monoclinic ordered Ba0.2Sr0.4Ca0.4O (C2/m, #12) / vdW-DF-cx / formation energy from the elements -3.05 eV/atom